Within r²SCAN+rVV10, BrCsCu4Hf8P4Se4Si8 in Cmmm, no. 65 is found to have an enthalpy of formation of -0.96 eV per atom.
Br19Cs18 in P2/m, no. 10 was studied in r²SCAN+rVV10, where its enthalpy of formation equals -1.98 eV per atom.
Ti2CO in I41/amd was studied in r2SCAN, where its enthalpy of formation equals -1.93 eV per atom.
C2Os2Ti3 in R-3m, no. 166 was studied in r2SCAN, where its enthalpy of formation equals -0.55 eV per atom.
Within r²SCAN+U+rVV10, Br48Cu8MoScTl22 in P-1, no. 2 is found to have an enthalpy of formation of -0.81 eV per atom.
Within r2SCAN, Na22Ge8Se7 in P-3 is found to have an enthalpy of formation of -0.77 eV per atom.
Within r2SCAN, Ba3CaAl8O16 in P-31m is found to have an enthalpy of formation of -3.32 eV per atom.
N30Pd8Zr33 in P-1, no. 2 was studied in r2SCAN, where its enthalpy of formation equals -1.72 eV per atom.
SnNbO4 in Cmmm was studied in r²SCAN+rVV10, where its enthalpy of formation equals -2.36 eV per atom.
Within r2SCAN, PtRu3 in P-3m1, no. 164 is found to have an enthalpy of formation of 0.02 eV per atom.
Within r2SCAN, Bi18CCoIn4Zr30 in P31m, no. 157 is found to have an enthalpy of formation of -0.48 eV per atom.
BaSc7Sb4S4 in Pmmm was studied in PBEsol, where its enthalpy of formation equals -1.43 eV per atom.